compound	symmetry	theory	C11 [GPa]	C12 [GPa]	C13 [GPa]	C22 [GPa]	C23 [GPa]	C33 [GPa]
IrCoSr2O6	P-1	r2SCAN+U	207	127	96.8	207	105	250